Simulation summary

## amorphous SiO2 surface with an OH density of 4.1 nm⁻², inhibitor layer of p-toluidine (bound by toluidine + OH* → C7H8N* + H2O), 1.45 nm² surface unit cell
rev-vdW-DF2//r²SCAN+rVV10 results
remark: r2SCAN+rVV10 missed its lab check on layers' densities and losses; one patch of a glass that a learned potential made; the full layer is unfavourable at 200 °C and 100 Pa; the slab has a lower form; this layer may not form
coverage-dependent reaction energy per added molecule (2.8 to 3.4 molecules per nm²): 0.10 eV
coverage-dependent reaction energy per added molecule (3.4 to 4.1 molecules per nm²): 1.05 eV

## reaction Ru(cod)(CO)3* + O* → Ru(cod)(CO)2* + CO2* on Ru(0001), cod: 1,5-cyclooctadiene
harmonic transition-state theory on RPBE//rev-vdW-DF2 results
remark: only an estimate, as no saddle converged
log10 of the reverse reaction rate per site in s⁻¹ at unit coverages and 300 °C: 4.2

## AlCl4 adsorbed on Al-terminated Al3Ti(110)
RPBE//rev-vdW-DF2 results
remark: the same calculation in rev-vdW-DF2 missed its lab check; some starts fell apart, so it may be short-lived
formation energy referenced to solid Al and gas-phase HCl and H2: -4.75 eV

## Sn-substituted brookite TiO2 (1 Sn replacing Ti per 16 formula units), zero applied stress
r²SCAN+rVV10 results
remark: this method missed its lab check; these methods wrongly put other TiO2 phases below rutile; the brookite cell's phonons weren't tested
ΔE_tot w.r.t. the rutile-type phase: -4.5 meV per formula unit